H/Mo(110) at a coverage of 1.2 atoms/nm², recoil ejection of MoH from the surface, kick along the outward normal to the group MoH as a whole with ligands that it shared with its neighbours, which has 10 Mo-Mo and 2 H-Mo bonds to the surface and whose Mo lies 1.11 Å below the highest atom, 0.84 nm² cell at 0 K / r2SCAN molecular dynamics (remark: this method missed its lab check on differences between elements' cohesive energies) / threshold recoil energy (at which the Mo leaves as Mo): 7.65 eV
aminated monoclinic HfO2(001) with 3.8 bridging NH2 and 3.8 bridging OH per nm², recoil ejection of H from the surface, H bonded to 1 surface O atom and 1.39 Å lower than the highest atom, initial velocity along the outward normal, 1.06 nm² supercell, T = 0 K / r2SCAN molecular dynamics (remark: not checked against measurements) / recoil ejection threshold: 5.85 eV / threshold recoil energy normalized to the frozen-atom removal energy: 1.12